Within r²SCAN, an O vacancy with added 2 H near the interface of orthorhombic HfO2(100) on amorphous SiO2 (0.7 Å into the orthorhombic HfO2 from interface 1) (remark: one site in one model; the passivant doesn't stay bonded at the defect; its depth differs with its charge; the same calculation in HSE06 missed its lab check) is found to have a CTL (+4/+2) relative to the o-HfO₂ VBM of 1.68 eV.